Formula	Symmetry	measured	Functional	Result
ScNa3Cl6	No. 14	-	r2SCAN meta-GGA	D_calc 2.31 g/cm³; decomposition energy ΔEd (compound minus competing phases) -2 meV/atom; cohesive energy Ec 3.75 eV/atom
Be15Ni2Ti2	No. 166	-	r2SCAN meta-GGA	D_calc 3.37 g/cm³; decomposition energy ΔEd (compound minus competing phases) 23 meV/atom; cohesive energy Ec 4.24 eV/atom; density of states at the Fermi level 0.32 per eV per atom
W2As3	C2/m	-	r2SCAN meta-GGA	D_calc 11.26 g/cm³; decomposition energy ΔEd (compound minus competing phases) -40 meV/atom; cohesive energy Ec 5.01 eV/atom; density of states at the Fermi level 0.33 per eV per atom
Na2WO4	Fd-3m	-	r2SCAN meta-GGA	D_calc 5.20 g/cm³; decomposition energy ΔEd (compound minus competing phases) -78 meV/atom; cohesive energy Ec 5.41 eV/atom
MgFeIr	Imma	-	r2SCAN meta-GGA	D_calc 9.80 g/cm³; decomposition energy ΔEd (compound minus competing phases) 49 meV/atom; cohesive energy Ec 4.74 eV/atom; density of states at the Fermi level 0.55 per eV per atom
Mg2NCl	R-3m	-	r2SCAN meta-GGA	D_calc 2.92 g/cm³; decomposition energy ΔEd (compound minus competing phases) 5 meV/atom; cohesive energy Ec 3.76 eV/atom
Pb2AuSr2	No. 12	-	r2SCAN meta-GGA	D_calc 8.37 g/cm³; decomposition energy ΔEd (compound minus competing phases) 14 meV/atom; cohesive energy Ec 3.22 eV/atom; density of states at the Fermi level 0.37 per eV per atom
Y4CeS7	No. 8	-	r2SCAN meta-GGA	D_calc 4.22 g/cm³; decomposition energy ΔEd (compound minus competing phases) 36 meV/atom; cohesive energy Ec 5.80 eV/atom; density of states at the Fermi level 0.14 per eV per atom
Fe13Ti7O30	P1	-	r2SCAN meta-GGA	D_calc 4.98 g/cm³; decomposition energy ΔEd (compound minus competing phases) 27 meV/atom; cohesive energy Ec 5.86 eV/atom
PtCaSb	No. 62	-	r2SCAN+rVV10	D_calc 8.97 g/cm³; decomposition energy ΔEd (compound minus competing phases) -80 meV/atom; cohesive energy Ec 4.79 eV/atom; density of states at the Fermi level 0.42 per eV per atom
In3Ir2Ba	No. 191	-	r2SCAN+rVV10	D_calc 10.33 g/cm³; decomposition energy ΔEd (compound minus competing phases) 145 meV/atom; cohesive energy Ec 4.49 eV/atom; density of states at the Fermi level 0.61 per eV per atom
HfFeAl	Cmcm	-	r2SCAN meta-GGA	D_calc 9.21 g/cm³; decomposition energy ΔEd (compound minus competing phases) 7 meV/atom; cohesive energy Ec 5.27 eV/atom; density of states at the Fermi level 0.40 per eV per atom
Ni3In2S2	R-3m	-	r2SCAN meta-GGA	D_calc 6.94 g/cm³; decomposition energy ΔEd (compound minus competing phases) -66 meV/atom; cohesive energy Ec 4.01 eV/atom; density of states at the Fermi level 0.42 per eV per atom
ScFe3B2	P6/mmm	-	r2SCAN meta-GGA	D_calc 6.06 g/cm³; decomposition energy ΔEd (compound minus competing phases) 158 meV/atom; cohesive energy Ec 5.36 eV/atom; density of states at the Fermi level 0.41 per eV per atom
In2FeMn	No. 123	-	r2SCAN meta-GGA	D_calc 8.14 g/cm³; decomposition energy ΔEd (compound minus competing phases) 126 meV/atom; cohesive energy Ec 3.08 eV/atom; density of states at the Fermi level 0.63 per eV per atom
NaBa2Al2H11	I4/mmm	-	r2SCAN meta-GGA	D_calc 2.72 g/cm³; decomposition energy ΔEd (compound minus competing phases) 26 meV/atom; cohesive energy Ec 2.77 eV/atom
PtAg2	P-3m1	-	r2SCAN meta-GGA	D_calc 13.89 g/cm³; cohesive energy Ec 3.82 eV/atom; density of states at the Fermi level 0.429 per eV per atom
CaLi2I4	No. 91	-	r2SCAN+rVV10	D_calc 3.87 g/cm³; decomposition energy ΔEd (compound minus competing phases) 10 meV/atom; cohesive energy Ec 3.16 eV/atom
NiFeSi	No. 62	-	r2SCAN meta-GGA	D_calc 6.93 g/cm³; decomposition energy ΔEd (compound minus competing phases) 32 meV/atom; cohesive energy Ec 5.02 eV/atom; density of states at the Fermi level 0.33 per eV per atom
Ti4NiS8	No. 12	-	r2SCAN meta-GGA	D_calc 3.67 g/cm³; decomposition energy ΔEd (compound minus competing phases) -2 meV/atom; cohesive energy Ec 5.04 eV/atom; density of states at the Fermi level 0.33 per eV per atom
VMg5O6	No. 12	-	r2SCAN+U	D_calc 3.93 g/cm³; decomposition energy ΔEd (compound minus competing phases) 10 meV/atom
A15 V3Sb	-	-	r2SCAN meta-GGA	D_calc 7.73 g/cm³; decomposition energy ΔEd (compound minus competing phases) -70 meV/atom; cohesive energy Ec 4.42 eV/atom; density of states at the Fermi level 0.42 per eV per atom
BaSr2P2O8	No. 166	-	r2SCAN meta-GGA	D_calc 4.81 g/cm³; decomposition energy ΔEd (compound minus competing phases) 13 meV/atom; cohesive energy Ec 5.85 eV/atom
FeDy2Si2	No. 12	-	r2SCAN meta-GGA	D_calc 7.54 g/cm³; decomposition energy ΔEd (compound minus competing phases) 20 meV/atom; density of states at the Fermi level 0.41 per eV per atom
NaK3P2O6F2	No. 164	-	r2SCAN meta-GGA	D_calc 2.67 g/cm³; decomposition energy ΔEd (compound minus competing phases) -8 meV/atom; cohesive energy Ec 4.70 eV/atom
Cr2Li4Si3O10	No. 15	-	r2SCAN+U	D_calc 3.02 g/cm³; decomposition energy ΔEd (compound minus competing phases) 67 meV/atom
CuCdAlS3	C2221	-	r2SCAN meta-GGA	D_calc 4.04 g/cm³; decomposition energy ΔEd (compound minus competing phases) 21 meV/atom; cohesive energy Ec 3.80 eV/atom
Cu2RbS3	No. 63	-	r2SCANh	D_calc 3.90 g/cm³; decomposition energy ΔEd (compound minus competing phases) 29 meV/atom
AlScCO	No. 186	-	r2SCAN meta-GGA	D_calc 3.58 g/cm³; decomposition energy ΔEd (compound minus competing phases) -36 meV/atom; cohesive energy Ec 6.45 eV/atom
Mn3Si	Fm-3m	density 6.6 g/cm³ (cubic, theoretical density)	r2SCAN meta-GGA	D_calc 7.12 g/cm³; cohesive energy Ec 3.79 eV/atom; density of states at the Fermi level 0.52 per eV per atom
Sr2Cu3O5	Cmmm	-	r2SCAN meta-GGA	D_calc 5.62 g/cm³; decomposition energy ΔEd (compound minus competing phases) 8 meV/atom; cohesive energy Ec 4.63 eV/atom
chalcopyrite ZnSiAs2	-	density 4.72 g/cm³ (chalcopyrite, 298 K, X-ray)	r2SCAN+rVV10	D_calc 4.76 g/cm³; decomposition energy ΔEd (compound minus competing phases) -112 meV/atom; cohesive energy Ec 3.42 eV/atom